Simulation summary

With DFT-r2SCAN, we obtain for WReS3Te (space group P3m1) a density of states within about 0.2 eV of the Fermi energy of 0.291 states/eV per atom, a spin polarization near the Fermi level of 49.79 % and a maximum local spin moment of 0.594 μ_B.

Calculations on Pb2ZnSe3 (space group P-3m1) with DFT-PBEsol (remark: doubtful) yield a density of states within about 0.2 eV of the Fermi energy of 0.016 states/eV per atom.

Calculations on Cu3Au-type NaPb3 with DFT-PBEsol (remark: doubtful: the k-mesh, or the interpolation on it, may be too coarse) yield a density of states within about 0.2 eV of the Fermi energy of 0.505 states/eV per atom.

Calculations on HFeSe2 (space group Pnnm) (+1.5% biaxial strain in the (100) plane) with DFT (LDA) yield a density of states within about 0.2 eV of the Fermi energy of 0.585 states/eV per atom, a spin polarization near the Fermi level of 10.67 %, a maximum local spin moment of 0.614 μ_B, a strain energy of 3.343 meV atom⁻¹ and a mean in-plane stress σ_∥ (positive = tensile) of 2.738 GPa.

Calculations on PbGe3 (space group P6_3mc) with DFT-PBEsol yield a density of states within about 0.2 eV of the Fermi energy of 0.196 states/eV per atom.

With PBE+D3(BJ), we obtain for Ti2W3 (space group Fmmm) (-0.75% biaxial strain in the (010) plane) a density of states within about 0.2 eV of the Fermi energy of 1.091 states/eV per atom, a strain energy of 1.946 meV atom⁻¹ and a mean in-plane stress σ_∥ (positive = tensile) of -2.777 GPa.

Calculations on full-Heusler Co2MnGa with DFT-r2SCAN yield a density of states within about 0.2 eV of the Fermi energy of 0.678 states/eV per atom, an average v_F of 2.282 10⁵ m/s, a spin polarization near the Fermi level of 13.89 %, a Voigt–Reuss–Hill shear modulus of 101.5 GPa, a modulus of elasticity (Hill average) of 257.6 GPa and a second-order elastic constant C11 of 256.3 GPa.

Calculations on TaMoS4 (space group P-6m2) (+1.2% biaxial strain in the (0001) plane) with vdW-DF-cx yield a density of states within about 0.2 eV of the Fermi energy of 0.397 states/eV per atom.

With DFT-PBEsol, we obtain for TaNb2P3 (space group Cm) a density of states within about 0.2 eV of the Fermi energy of 0.193 states/eV per atom.

With PW91, we obtain for HfVN2 (space group P-6m2) a density of states within about 0.2 eV of the Fermi energy of 0.441 states/eV per atom and an average v_F of 3.274 10⁵ m/s.

Calculations on V2WNb2C5 (space group R-3m) (+1% biaxial strain in the (0001) plane) with DFT-PBE yield a density of states within about 0.2 eV of the Fermi energy of 0.512 states/eV per atom.

Calculations on B2 AgMg (space group Pm-3m) with WC yield a density of states within about 0.2 eV of the Fermi energy of 0.277 states/eV per atom and an average v_F of 13.23 10⁵ m/s.